Computed values

PBEsol gives the interstitially C-doped Σ17 (1 5̄ 5)/(7̄ 1̄ 1) asymmetric GB (61.9°) in CoSi₂ (C1, fluorite) (site at rank 14 of 107 in descending stability according to a machine-learned interatomic potential, solute atoms per area 0.99 nm⁻²) (remark: not checked against measurements) a segregation energy from its most stable site in bulk CoSi2 (negative if bound) of -0.35 eV.